Formula, Case, Functional, Remark, Excess energy of the relaxed damaged cell over the undamaged cell [eV]
boron nitride (BN), "N primary knock-on atom (PKA), hexagonal BN structure, bonded to 3 B, 192-atom cell at 0 K, at r2SCAN+rVV10's lattice, kicked along [0.76 -1 0.24 -0.22], 24° from pointing at a bonded neighbour, on a line that passes 0.6 Å from the B atom 1.3 Å ahead, one trajectory after a recoil of 32.6 eV", HSE06 on r²SCAN geometries, not checked against measurements, 9.42